Computed values

When a top Ga atom (originally bonded to 3 N and 3 F) carrying 2 Me2amd (the surface has 2 F fewer; Me2amd = N,N'-dimethylacetamidinate) on GaN(0001):F (3 F per 4 top Ga) (surface unit cell of 1.40 nm²) is calculated with r2SCAN+rVV10 (remark: a state may be metastable; the polar slab has an unscreened field), the Bader charge on Ga is 1.96 e, the combined Bader charge of the ligands is -0.91 e, the outward shift of the Ga atom is 2.97 Å, the minimum bond length of the Ga atom to the surface is 1.96 Å and the remaining surface coordination of the Ga atom, ligands excluded is 3.